Simulation summary

Within r2SCAN meta-GGA, an O atom (neighbours Ga at 1.84 Å (which has 4 O), In at 2.11 Å (5 O), In at 2.12 Å (4 O); 2.98 Å from the defect) at an O vacancy (charge +2; the missing O was bonded to 2 In and 2 Zn; nearest metals Zn at 2.3 Å, In at 2.5 Å, Zn at 3.1 Å, Ga at 3.3 Å and In at 3.3 Å) in low-density amorphous InGaZnO$_4$ (5.24 g/cm³) (remark: such values missed their lab check; a learned potential made the glass) is found to have a quadrupole coupling C_Q of ¹⁷O of 5.80 MHz and a field-gradient asymmetry η of 0.31.